DFT results

r2SCAN predicts that Ca3BiO3Cl3 (No. 62) has an elastic shear modulus of 17.5 GPa, an elastic modulus (E) of 46.3 GPa, a transverse contraction ratio of 0.32, a D_calc of 4.03 g/cm³, a bulk modulus B of 38.4 GPa and an AU of 1.5.
r2SCAN predicts that Sc6IrPd5 (Cmmm) has an elastic shear modulus of 41.9 GPa, an elastic modulus (E) of 113 GPa, a transverse contraction ratio of 0.35, a D_calc of 7.80 g/cm³, a bulk modulus B of 129 GPa and an AU of 0.20.
r2SCAN gives Y7Fe2Te2 (Imm2) an elastic shear modulus of 34.1 GPa, an elastic modulus (E) of 85.3 GPa, a transverse contraction ratio of 0.25, a D_calc of 5.47 g/cm³, a bulk modulus B of 57.0 GPa and an AU of 0.17.
r2SCAN predicts that Mg6NiAu5 (No. 65) has an elastic shear modulus of 31.6 GPa, an elastic modulus (E) of 85.2 GPa, a transverse contraction ratio of 0.35, a D_calc of 9.75 g/cm³, a bulk modulus B of 92.5 GPa and an AU of 3.9.